First-principles data

We ran hybrid DFT (HSE06) on indium substituting for silicon near the interface of amorphous SiO2 on amorphous InGaZnO4 (4-coordinated site (all O) in amorphous SiO2, 5.8 Å away from interface 2) (remark: one site in one model; involves a charge at which the stack's own anions bond to each other; not converged with the cell's size; this method missed its lab check) and found that its transition level above valence band of amorphous InGaZnO4 (+2/+1) is 1.35 eV, its transition level below conduction band of amorphous InGaZnO4 (+2/+1) is 1.28 eV, its transition level above valence band of amorphous SiO2 (+2/+1) is 2.12 eV, its transition level below conduction band of amorphous SiO2 (+2/+1) is 5.35 eV, its transition level above valence band of amorphous InGaZnO4 (+1/-1) is 1.52 eV and its transition level below conduction band of amorphous InGaZnO4 (+1/-1) is 1.10 eV.

We ran DFT (r2SCAN) on interstitial-type O defect near the boundary of non-crystalline Al2O3 on non-crystalline InGaZnO4 (position 6.0 Å into a-InGaZnO4 from interface 2, 2 O nearest neighbours at charge +2, 1 Ga + 3 In + 1 Zn nearest neighbours at charge -2) (remark: one site in one model; a metastable level in HSE06; the glass itself may hold the carrier; the defect moves or rebonds away from this site; the same calculation in HSE06 missed its lab check) and found that its transition level above valence band of amorphous InGaZnO4 (0/-1) is 1.16 eV.

When interstitial O near the interface of amorphous HfO2 on amorphous InGaZnO4 (0.8 Å into the amorphous InGaZnO4 from interface 2, bonded to 1 Hf + 1 In + 1 O at charge +1, bonded to 1 Ga + 2 Hf at charge -2) is calculated with HISS (remark: one site in one model; the same calculation in HSE06 missed its lab check), the transition level above valence band of amorphous InGaZnO4 (+1/0) is 2.04 eV.